DFT results

Mg4Pt15In [#123] by DFT-r2SCAN -> position of the reflectivity dip 660 nm, reflectance R(λ_dip) 62 %
Ca3CrN3 [#176] by DFT-r2SCAN -> position of the reflectivity dip 420 nm, reflectance R(λ_dip) 19 %